Zr4Tl2C3 (space group No. 164) by r2SCAN => crystallographic density Dx 8.73 g/cm³, signed distance to the hull of all other phases (positive above) 71 meV/atom, crystal binding energy relative to isolated atoms 6.25 eV/atom, electronic density of states at the Fermi level N(EF) 0.52 per eV per atom
Na2Pt(OH)6 (space group No. 147) by r²SCAN+rVV10 => crystallographic density Dx 4.37 g/cm³, signed distance to the hull of all other phases (positive above) -34 meV/atom, crystal binding energy relative to isolated atoms 3.86 eV/atom
Al2GeTe2 (space group No. 156) by r²SCAN+rVV10 => crystallographic density Dx 4.32 g/cm³, signed distance to the hull of all other phases (positive above) 1 meV/atom, crystal binding energy relative to isolated atoms 3.69 eV/atom
Ti5Si4 (space group No. 62) by r2SCAN => crystallographic density Dx 4.30 g/cm³, signed distance to the hull of all other phases (positive above) -17 meV/atom, crystal binding energy relative to isolated atoms 5.49 eV/atom, electronic density of states at the Fermi level N(EF) 0.52 per eV per atom; vs observed: Ti5Si4 (tetragonal, P41212): density 4.25 g/cm³
YIr2O6 (space group No. 162) by r2SCAN => crystallographic density Dx 8.43 g/cm³, signed distance to the hull of all other phases (positive above) 70 meV/atom, crystal binding energy relative to isolated atoms 5.59 eV/atom
Ba2Ir9Al9 (space group P4/nmm) by r²SCAN+rVV10 => crystallographic density Dx 10.36 g/cm³, signed distance to the hull of all other phases (positive above) 11 meV/atom, crystal binding energy relative to isolated atoms 6.23 eV/atom, electronic density of states at the Fermi level N(EF) 0.22 per eV per atom
Cs6K3Al3H4F14 (space group Immm) by r2SCAN => crystallographic density Dx 4.02 g/cm³, signed distance to the hull of all other phases (positive above) 7 meV/atom, crystal binding energy relative to isolated atoms 4.06 eV/atom
CrCo2 (space group P63/mmc) by r2SCAN => crystallographic density Dx 8.69 g/cm³, signed distance to the hull of all other phases (positive above) 317 meV/atom, crystal binding energy relative to isolated atoms 3.97 eV/atom, electronic density of states at the Fermi level N(EF) 1.02 per eV per atom
Mg2Si (space group Fm-3m) by r2SCAN => crystallographic density Dx 2.00 g/cm³, signed distance to the hull of all other phases (positive above) -85 meV/atom, crystal binding energy relative to isolated atoms 2.90 eV/atom; vs observed: density 1.9 g/cm³
Ag15CuCd8Ge8OSe31 (space group P1) by HSEsol => crystallographic density Dx 5.83 g/cm³
CuAl2O4 (space group No. 141) by r²SCAN+U => crystallographic density Dx 4.61 g/cm³, signed distance to the hull of all other phases (positive above) 42 meV/atom; vs observed: CuAl2O4 (spinel, Fd-3m): density 4.6 g/cm³ (X-ray density)
Lu3CuGeS7 (space group No. 173) by r2SCAN => crystallographic density Dx 6.17 g/cm³, signed distance to the hull of all other phases (positive above) 31 meV/atom, crystal binding energy relative to isolated atoms 5.01 eV/atom
La2Au2In (space group No. 127) by r²SCAN+rVV10 => crystallographic density Dx 9.94 g/cm³, signed distance to the hull of all other phases (positive above) -16 meV/atom, crystal binding energy relative to isolated atoms 4.63 eV/atom, electronic density of states at the Fermi level N(EF) 0.67 per eV per atom
Bi(OH)2F (space group No. 59) by r²SCAN+D4 => crystallographic density Dx 6.76 g/cm³
Ag12Cd12ScGa11Te36 (space group No. 8), without spin polarization by r²SCAN+rVV10 => crystallographic density Dx 5.83 g/cm³, crystal binding energy relative to isolated atoms 2.90 eV/atom
CuMg32V7O40 (space group No. 83) by r²SCAN+U => crystallographic density Dx 4.02 g/cm³, signed distance to the hull of all other phases (positive above) 43 meV/atom
Ba4Sr12LaAsS16 (space group No. 2) by r²SCAN+rVV10 => crystallographic density Dx 3.97 g/cm³, signed distance to the hull of all other phases (positive above) 26 meV/atom, crystal binding energy relative to isolated atoms 5.03 eV/atom
CaPbV2O8 (space group No. 9) by r²SCAN+U => crystallographic density Dx 4.98 g/cm³, signed distance to the hull of all other phases (positive above) 78 meV/atom
SrTiTeO6 (space group P312) by r2SCAN => crystallographic density Dx 4.76 g/cm³, signed distance to the hull of all other phases (positive above) -39 meV/atom, crystal binding energy relative to isolated atoms 5.32 eV/atom
TaCu6Ga4Al2 (space group Immm) by r2SCAN => crystallographic density Dx 8.46 g/cm³, signed distance to the hull of all other phases (positive above) 57 meV/atom, crystal binding energy relative to isolated atoms 3.98 eV/atom, electronic density of states at the Fermi level N(EF) 0.20 per eV per atom
Ba2NiGe2 (space group No. 11) by r2SCAN => crystallographic density Dx 5.33 g/cm³, signed distance to the hull of all other phases (positive above) 63 meV/atom, crystal binding energy relative to isolated atoms 3.85 eV/atom, electronic density of states at the Fermi level N(EF) 0.34 per eV per atom
W3Ir3C2 (space group P-6m2) by r2SCAN => crystallographic density Dx 18.96 g/cm³, crystal binding energy relative to isolated atoms 7.64 eV/atom, electronic density of states at the Fermi level N(EF) 0.55 per eV per atom
Th2CTe (space group R-3m) by r2SCAN => crystallographic density Dx 10.02 g/cm³, signed distance to the hull of all other phases (positive above) -104 meV/atom, crystal binding energy relative to isolated atoms 6.43 eV/atom, electronic density of states at the Fermi level N(EF) 0.14 per eV per atom
CuSiB6 (space group Cmce) by r2SCAN => crystallographic density Dx 3.65 g/cm³, signed distance to the hull of all other phases (positive above) 53 meV/atom, crystal binding energy relative to isolated atoms 5.67 eV/atom